Simulation summary

| crystal | symmetry | system | functional | remark | result |
|---|---|---|---|---|---|
| In5AlP4As2 | Pm | Se_{P} (site 3 of 4), 1-in-16 replacement | PET-OMat-S+D3(BJ) (machine-learned potential) | - | substitution energy -0.5 eV |
| Au4CuGa | Cmmm | (010) surface, 5.4 Å film | vdW-DF-C09 | - | density of states within about 0.2 eV of the Fermi level 0.301 states/eV per atom |
| AgAuTe | C2/m | (0 0 1)-oriented surface, thickness t = 5.6 Å | DFT (r2SCAN) | - | ionization potential 5.4 eV |
| SrAuAg | Pnma | (110) surface, 6.0 Å film | DFT (r2SCAN) | - | work function 3.4 eV |
| Cs2KNiF6 | Fm-3m | (1 1 0)-oriented surface, thickness t = 6.3 Å | DFT (r2SCAN) | - | electron affinity 4.4 eV |
| LaZrCu | Cmcm | (001) surface, 7.4 Å film | DFT (r2SCAN) | - | mean distance to the nearest neighbour 2.838 Å; distance between the film's outermost nuclei 5.020 Å; shortest distance between two atoms 2.728 Å |
| LiTl2TiCl6 | - | (10-10) film, about 12 Å thick (on the ordered crystal's own axes), with F for the outermost Cl | DFT (PBEsol) | - | mean distance to the nearest neighbour 2.398 Å; height between the outermost atoms 8.685 Å; distance from a replaced site to the nearest atom of the rest of the film 1.862 Å |
| Ga2SSe2 | Cm | (010) surface, 5.6 Å film | HSE12s | - | theoretical band gap 2.7 eV |
| Hf3Pt2Se10 | C2/m | sheet, 2 layers | GAM | - | electron effective mass 0.70 m_e |
| Bi2Te3-type In2Te3 | - | Ta_{In}, dopant: Ta, 7.14% | MS1 | - | density of states within about 0.4 eV of the Fermi level 0.271 states/eV per atom |
| Cd3Se2Te | Fdd2 | neutral Te vacancy, 24-atom cell | optB88-vdW | - | theoretical widest gap near the Fermi level 0.743 eV; theoretical gap between filled and empty levels 0.743 eV |
| FePt2Ni | I-4m2 | - | PBEsol+SOC | - | theoretical band gap 0.0 eV |
| Zn2Si2P3As | C2 | Sn_{As}, 1-in-4 replacement | MACE-MPA-0 (machine-learned potential) | - | substitution energy 1.3 eV |
| Al5Ge | Cmmm | neutral Ge_{Al} (site 3 of 3), 36-site supercell | DFT (PBEsol) | - | density of states within about 0.4 eV of the Fermi level 0.409 states/eV per atom |
| Ca4Nb4SnGe3 | Amm2 | - | hybrid DFT (HSE06) | doubtful: it includes the strain energy of another functional's geometry | energy of mixing from CaNbGe and CaNbSn in the I4/mmm structure 6.899 meV/atom |
| CoNi4Si10 | I4/m | (100) surface, 8.5 Å film | hybrid DFT (HSE06) | - | theoretical band gap 0.0 eV |